1. α-cristobalite SiO2(101) with single silanols (one OH per surface Si) at 4.9 per nm², reaction O-Cu(dmap)* + HCOOH → O-Cu(O2CH)* + Hdmap (co-reactant's ligand exchange; following O-H* + Cu(dmap)2 → O-Cu(dmap)* + Hdmap; the grafted Cu is bonded to one O and one OH of the surface; dmap = 1-dimethylamino-2-propoxo), periodic surface cell, 1.63 nm²: RPBE//r2SCAN+rVV10 (remark: r2SCAN+rVV10 missed its lab check on barriers; a barrierless path may exist; the reference surface relaxed to a lower form) activation energy from the adsorbed state 0.16 eV, transition state energy with respect to the isolated reactants -0.19 eV
2. Ge(111), with one H on each top Ge atom, etch step (*Ge)3GeH + H(g) → (*Ge)2GeH2 + *Ge• (H• breaking the Ge-Ge back bond), 1.25 nm² cell: r2SCAN+rVV10 (remark: this method missed its lab check on barriers; for an etchant aimed at that atom, though a free one may go elsewhere; no saddle was found; semilocal DFT tends to lower or remove radicals' barriers) barrier height above the first point on the reaction path 0.00 eV
3. (2×1) Si0.5Ge0.5(100) with one hydrogen atom chemisorbed on each atom of the surface dimers, etch step (*Si)GeH3 + *Ge-H → *Si + *Ge + GeH4(g) (GeH4 leaving, with a neighbour's H; once the site has reacted with 2 H2), initial d(Ge-H) = 1.53, 1.53, 1.54 Å and d(Ge-Si) = 2.40 Å at the reacting Ge, 2.40 Å bond broken, cell area 1.22 nm²: RPBE//r2SCAN+rVV10 (remark: r2SCAN+rVV10 missed its lab check on barriers; one random arrangement of the alloy) reaction barrier height 1.41 eV
4. clean 2×2 adatom–rest-atom reconstructed Si(111), etch step CH2F2(g) → CH2F (on 1 Si) + F (on 1 Si) (CH2F2 breaking its C-F bond), 1.54 nm^2 surface supercell: rev-vdW-DF2//r2SCAN+rVV10 (remark: not checked against measurements) activation energy from the adsorbed state 0.75 eV, TS energy relative to separated reactants 0.50 eV, Eb,rev 3.54 eV, overall barrier (largest rise from any state to a later one) 0.75 eV
5. β-Si3N4(0001) terminated with 6.0 NH2/nm² and 6.0 NH/nm², etch step (*N)2(*NH)SiF + HF(g) + HF(g) → (*N)2SiF2···*NH2 + HF(g) (HF adding across the Si-N back bond (to *NH), with a second HF as the proton's relay), 1.50 nm^2 surface supercell: rev-vdW-DF2//r2SCAN+rVV10 (remark: r2SCAN+rVV10 missed its lab check on barriers; a higher saddle may lie on the way) activation energy from the adsorbed state 1.13 eV, TS energy relative to separated reactants -0.49 eV, backward barrier from an intermediate 0.21 eV, overall activation energy with desorption included, taken as the largest climb from any state to a later one 1.79 eV
6. fluorine-terminated m-HfO2(-111) with a F surface density of 18.3 nm⁻², ligand transfer F* + CCl4 → Cl* + CFCl3, which hands Cl to a top Hf atom (originally bonded to 5 F and 3 O), 1.31 nm^2 surface supercell: r2SCAN+rVV10 (remark: this method missed its lab check on barriers; a lower path may exist; the starting site has a lower form; the surface is metastable, as it has a lower form) activation energy from the adsorbed state 1.02 eV, TS energy relative to separated reactants 0.55 eV, transition-state energy relative to the adsorbed products 0.13 eV
7. otherwise clean AlAs(110), reaction H2(g) + CH3* → H* + CH4(g) (exchange with a surface group; the molecule's H atom bonds to the surface group's C atom, and the rest of the molecule stays on the surface) at a surface Al atom, a neighbouring As bears H, 1.36 nm² cell: ωB97M-V//r2SCAN+rVV10 (remark: not checked against measurements) activation energy from the adsorbed state 1.42 eV, transition state energy with respect to the isolated reactants 1.26 eV, energy barrier of the reverse surface reaction, from adsorbed products 1.40 eV, overall reaction barrier, maximum energy rise from any state to a subsequent state, including product desorption 1.42 eV